Within HISS, Pd_{Hf} in monoclinic HfO2 (total magnetic moment 1 μB for q = -3 and 0 μB for q = -4) (remark: it has rearranged away from the named sites; a lower electronic state was found; one vibration describes it poorly; the host also self-traps holes; such barriers missed their lab check, and real ones can be far lower) is found to have a Marcus capture barrier (hole capture at charge -4) of 1.63 eV.

Within DD-r2SCAN, H_{i} in β-Si3N4 in P63/m (spin magnetic moments of 1 and 0 μB in charge states 0 and -1, respectively, metastable in charge state -1) (remark: one charge is never the lowest (negative U); other motions may carry the capture; one vibration describes it poorly; such barriers missed their lab check, and real ones can be far lower) is found to have a Marcus capture barrier (electron capture at charge 0) of 0.31 eV.

Within HSE06, the V_{Si}–H_{i} pair in Si (total magnetic moment 0 μB for q = +1 and 1 μB for q = 0) (remark: other motions may carry the capture; such barriers missed their lab check, and real ones can be far lower) is found to have a Marcus capture barrier (electron capture at charge +1) of 1.05 eV.

The Mn_{Ga}–V_{Ga} pair in GaN (total magnetic moment 2 μB for q = -1 and 3 μB for q = -2) was studied in HSE06 (remark: the spin is unsure; may be a broken-symmetry spin state; the carrier changes its orbital on the way; such barriers missed their lab check, and real ones can be far lower), where its Marcus capture barrier (electron capture at charge -1) equals 0.27 eV and its Marcus capture barrier (hole capture at charge -2) equals 0.64 eV.

Pd_{Si} in 4H-SiC (at the h site of Si, total magnetic moment 3 μ_B for q = -1 and 2 μ_B for q = -2) was studied in HISS (remark: such barriers missed their lab check, and real ones can be far lower), where its Marcus capture barrier (electron capture at charge -1) equals 0.26 eV.